First-principles data

rock-salt ScSe / DFT (r2SCAN) / bulk elastic modulus: 88 GPa
tetragonal HfVGe (No. 139), (114) surface / DFT (PBEsol) / γ_surf: 2.33 J m⁻²
trigonal Cs24LaPr7Sb16O48 (No. 164) / DFT (r2SCAN) / mean atomic volume: 23.4 Å³ per atom
orthorhombic CaHgCd2 (No. 63), (041) surface / DFT (r2SCAN) (remark: on (041), next to Ca and Hg) / ΔE‡_diss(H2*, r²SCAN): 0.43 eV / energy barrier for dissociating gaseous H2 on the surface (r²SCAN): 0.348 eV / r2SCAN energy of H2 fragments coadsorbed on neighboring sites: 0.07 eV / r2SCAN TS energy for H2 dissociation relative to the gas-phase molecule and clean surface: 0.35 eV
WC-type HfS (P-6m2) / a learned potential, on slabs that it relaxed and DFT didn't / ⟨γ⟩_Wulff (MLIP-relaxed slabs, not DFT-relaxed): 1.996 J m⁻² / fractional contribution of the dominant facet family to the Wulff surface area, using MLFF-relaxed rather than DFT-relaxed slabs: 35 % / Wulff shape flatness (MLIP-relaxed slabs, no DFT relaxation): 1.03 / elongation of the Wulff polyhedron based on surface slabs relaxed by a machine-learned force field instead of DFT: 1 / sphericity Ψ of the Wulff construction from slabs optimized with a machine-learned interatomic potential and not with DFT: 0.96
orthorhombic Nb2NiSi2 (No. 71), (121) surface / DFT (r2SCAN) (remark: on (121), with the saddle 0.43 eV below the gas) / energy barrier for dissociating gaseous H2 on the surface (r²SCAN): 0 eV
tetragonal Sr5O4 (No. 87) / the study of doping limits (r2SCAN, against HSE06's band edges) / n-type doping limit below the CBM: 0.435 eV / p-type doping limit above the VBM: -0.49 eV
RbNa2BN2 (I4/mmm) / hybrid DFT (HSE06) / computed band-gap energy: 3.21 eV
monoclinic CuAlTeSe (No. 9) / hybrid DFT (HSE06) / computed minimum direct band gap: 2.22 eV
monoclinic MgHf5N6 (No. 12), dilute-limit Ir incorporation / DFT (r2SCAN) / Ir solution energy E_sol: 3.20 eV / Ir dissolution enthalpy under solute-saturated conditions: 3.64 eV / relaxation volume of the Ir solute: 9.1 Å³
orthorhombic TmRh4Ge2 (No. 62) / DFT (r2SCAN) / rigidity modulus: 66 GPa / elastic modulus: 179 GPa
hexagonal SrPd5 (No. 191), (11-20) surface / DFT (r2SCAN) / γ_surf: 1.38 J m⁻²
orthorhombic SrAg2GeS4 (No. 23) / r2SCAN+rVV10 / formation energy of the most stable exchange antisite pair: 0.90 eV
rhombohedral Na2Mg3Br8 (No. 166), (11-23) surface / DFT (r2SCAN) / γ_surf: 0.23 J m⁻²
tetragonal La2ScSi2 (No. 127), (310) surface / r2SCAN+rVV10 / γ_surf: 1.30 J m⁻²
LiMnPO4 (Pnma) / r2SCAN+U / total magnetic moment per atom: 0.00 Bohr magnetons per atom
trigonal Ba3Sc2WO9 (No. 164) / hybrid DFT (HSE06) / computed band-gap energy: 3.87 eV
triclinic LuIn3Al8Sb12 (No. 1), (001) surface / DFT (r2SCAN) / γ_surf: 0.65 J m⁻²
ZrCoSn (P-62m), (11-21) surface / DFT (r2SCAN) (remark: on the ZrCo side of (11−21), with the saddle 0.52 eV below the gas) / energy barrier for dissociating gaseous H2O on the surface (r²SCAN): 0.00 eV
orthorhombic NaSCN (No. 62), (100) surface / DFT (r2SCAN) / γ_surf: 0.16 J m⁻²
SrCrO4 (I41/a) / DFT (r2SCAN) / heat of formation: -2.55 eV per atom; vs experiment: SrCrO4 (monoclinic, P21/c): formation enthalpy -1435 kJ/mol
cubic Y12Ni6Cd (No. 204) / DFT (r2SCAN) / mass per unit volume: 5.54 g cm⁻³ / formation energy ΔEcp relative to the most competing phases: 1 meV/atom / atomisation energy per atom: 4.42 eV per atom / Fermi-level density of states: 1.02 per eV per atom
monoclinic La4AgO7 (No. 12), (001) surface / DFT (r2SCAN) / γ_surf: 0.92 J m⁻²
orthorhombic Ir5Be6Ga (No. 71) / DFT (r2SCAN) / mean atomic volume: 10.9 Å³ per atom
YWC2 (Pnma) / DFT (r2SCAN) / bulk elastic modulus: 215 GPa
orthorhombic SrLaAuSi3 (No. 69) / DFT (r2SCAN) / heat of formation: -0.80 eV per atom
Mn2TiO6 (P-31m), (0001) surface / DFT (r2SCAN) / adsorption energy of atomic hydrogen on a surface anion: -1.00 eV
rhombohedral CdIn4Sb4S (No. 160), start: HSE06 / GW (G0W0 from HSE06) / computed band-gap energy: 0.31 eV
NaTl3Se4 (P2/c), (120) surface / r2SCAN+rVV10 / γ_surf: 0.42 J m⁻²
triclinic In7VSe20 (No. 1) / hybrid DFT (HSE06) / computed minimum direct band gap: 1.99 eV
B1 ZrC, (100) surface, slab: large / RPBE / adsorption energy of atomic hydrogen at the GGA-RPBE level: -0.47 eV
cubic FeCo3 (No. 225), (111) surface / DFT (r2SCAN) / γ_surf: 2.63 J m⁻²